First-principles data

Crystal	Space group	Case	Method	Remark	Result
gaseous MoMeCl	-	name: chloro(methyl)molybdenum	binary-encounter-Bethe (BEB) theory on Hartree-Fock orbitals with an ωB97M-V threshold	not checked against measurements; Hartree-Fock's electronic state may differ from DFT's	electron-impact ionization rate coefficient (Maxwellian electrons, kT = 2 eV) 4.5e-16 m³/s; electron-impact ionization rate coefficient (Maxwellian electrons, kT = 3 eV) 3.2e-15 m³/s; electron-impact ionization rate coefficient (Maxwellian electrons, kT = 5 eV) 1.9e-14 m³/s; electron-impact ionization rate coefficient (Maxwellian electrons, kT = 10 eV) 9e-14 m³/s
AlN(10-10) surface carrying 6.5 adsorbed fluorine atoms per nm², with no adsorbates beforehand	-	reaction 1/2 F2(g) → F(surface), 0.93 nm² supercell	rev-vdW-DF2//r²SCAN+rVV10	not checked against measurements; a rebuilt layer, which a real surface needn't reach	mean reaction energy (from zero up to this coverage) -4.19 eV; mean reaction energy (from 4.3 per nm² up to this coverage) -4.52 eV
an isolated pair of neutral F and Mg atoms	-	lowest electronic state found, head-on collision, by centre-of-mass energy	scalar-relativistic CCSD(T)	not checked against measurements	distance of closest approach (at 1000 eV) 0.3153 Å; distance of closest approach (at 3000 eV) 0.1839 Å
gaseous RhCp(PF3)	-	name: (cyclopentadienyl)(trifluorophosphine)rhodium	ωB97M-V//ωB97X-D3(BJ)	a ground state's spin is unsure	electronic energy of the triplet relative to the singlet 0.06 eV
bare Cu(100) surface	-	ordered monolayer of the phosphonic acid C12H11O3P (R-PO(OH)2 → RPO3H* + ½ H2, R = biphenyl-4-yl)	rev-vdW-DF2	not checked against measurements; a small difference, which magnifies errors; at one density or more, a proton has passed between the heads, so the equation gives their average form	reaction energy per added molecule (on going from 4.51 to 5.26 per nm², negative if favourable) 0.0 eV
the gas-phase ion-pair formation e⁻ + Ru(C4H6)(CO) → Ru(C4H6)⁻ + CO⁺ + e⁻	-	ligand: butadiene	r²SCAN-D4//ωB97X-D3(BJ)	not checked against measurements	thermochemical threshold energy at 0 K 16.02 eV
3C-carborundum	-	Mo atom occupying a Si lattice site (Mo_Si), [defect] = 1×10²⁰ cm⁻³, q = +2, ignoring scattering from mobile carriers	PBEsol (partly with r²SCAN force constants) + T-matrix and Boltzmann transport	the same calculation in r2SCAN missed its lab check on dopants that give free carriers; the defect's scattering is probably a little low; from a small supercell, whose images affect the defect strongly	mean phonon-defect scattering rate from the force-constant change alone (2 THz) 0.24 ns⁻¹; mean phonon-defect scattering rate from the force-constant change alone (3 THz) 1.2 ns⁻¹; mean phonon-defect scattering rate from the force-constant change alone (4 THz) 3.9 ns⁻¹; mean phonon-defect scattering rate from the force-constant change alone (6 THz) 18 ns⁻¹; mean phonon-defect scattering rate from the force-constant change alone (8 THz) 60 ns⁻¹; mean phonon-defect scattering rate from the force-constant change alone (12 THz) 59 ns⁻¹
CsCl-type ScAl	-	r²SCAN geometry	DFT (r2SCAN)	-	product ρλ of resistivity and mean free path (constant mean free path) 19.7 ×10⁻¹⁶ Ω m²
clean Co(0001) surface	-	surface Co atom (bonded to 9 Co, and to O of the adsorbate; 0.1 Å above the adsorbate-free surface's top heavy atom; one of 3 alike) beside reacted MoO2Cl2 (split into ClMoO2 (on Co) and Cl (on Co)), areal coverage of 1.19 per square nanometer	PBEsol ΔSCF on r²SCAN+rVV10 geometries	its lab check passed, but had no case like this; other products may be lower; about the mean of a spin-split line	core-level Co 2p3/2 binding-energy shift (relative to the substrate's own line) -0.24 eV
In–N bond rupture by aqueous HF attack on the [In(OH)3–NH2]⁻ cluster used to model InN in alkali	-	with 3 extra explicit water molecules and 1 M etchant, route where the new group first attaches to the metal	ωB97M-V/C-PCM//B3LYP-D4	this method missed its lab check; includes the metal's uptake of water; the metal may hold too few waters	Gibbs energy of the reactant complex relative to the separated reactants (25 °C) -85.3 kJ/mol; Gibbs energy of the first transition state relative to the separated reactants (In-F forms, 25 °C) -57.0 kJ/mol; Gibbs energy of the intermediate relative to the separated reactants (with the bond whole and a new group other than water on the metal, 25 °C) -104.1 kJ/mol; Gibbs energy of the second transition state relative to the separated reactants (In-N breaks, 25 °C) -67.1 kJ/mol; Gibbs energy of the product complex relative to the separated reactants (25 °C) -64.0 kJ/mol
Nb2C	Pnma	-	r²SCAN+rVV10//rev-vdW-DF2	not checked against measurements	harmonic free energy of formation at 200 °C -0.593 eV/atom; harmonic free energy of formation at 300 °C -0.588 eV/atom; harmonic free energy of formation at 400 °C -0.583 eV/atom
NH adsorbate on the clean (110) surface of tungsten	-	0.88 intact molecules per nm²	r²SCAN+rVV10	-	deformation energy of the surface 0.11 eV; deformation energy of the adsorbate 0.02 eV; interaction energy of the deformed adsorbate and surface -6.30 eV; nonlocal dispersion term of the adsorption energy -0.16 eV; zero-point energy change on adsorption 0.18 eV; highest harmonic wavenumber of the adsorbate 3483 cm-1